DFT results

Compound, Space group, Method, Remark, Electron effective mass [electron masses]
CdK2S3TeTh, "Pm, No. 6", r²SCAN, -, 0.64
Cd2Pb3S2Te3, R3m, HLE17, -, 0.91
AgAlSeTe, I212121, mTASK, -, 0.21
CaP2Si, "I-42d, No. 122", PBEsol, -, 0.53
AuCuGa2Se3Te, "Cm, No. 8", HISS, -, 0.10
CsF6LiPd, "P312, No. 149", r²SCAN+D3(BJ)-ATM, doubtful, 4.88
Cd3GeI8, "R-3m, No. 166", rVV10, -, 0.40
CdGeLi2Se2Te2, "Fmm2, No. 42", r²SCAN, -, 0.27
diyttrium triselenide, "P21/m, No. 11", PBEsol, doubtful, 0.48
AlLiSe4Zn2, "I-4, No. 82", LDA, -, 0.16
AsIn3P2, "Imm2, No. 44", HSE06, -, 0.06
K3NaS4Ti, "P-43m, No. 215", TASK, doubtful, 4.88
Br6NaRb2Tl, "R-3, No. 148", r²SCAN, -, 0.52
AlS6Sb2Sc, "R3m, No. 160", SCAN, -, 0.59
Zn5NiV4O16, C2/m, PBEsol, doubtful, 4.24
Sb2SiZn, "I-42d, No. 122", HSE06, -, 0.16